| Formula | Symmetry | Functional | Atomic volume [Å3/atom] |
|---|---|---|---|
| WMoN | No. 119 | DFT-r2SCAN | 12.1 |